Simulation summary

When RbKC2 (P-1, #2) is calculated with PBEsol+D3 (remark: doubtful: it includes the strain energy of another functional's geometry), the relative energy vs. Pmmn ordering is 27.55 meV atom⁻¹. When TeSeO4 (C2, #5) is calculated with PBEsol+D3(BJ) (remark: doubtful: it includes the strain energy of another functional's geometry), the relative energy vs. Pmmn ordering is 0.264 meV atom⁻¹.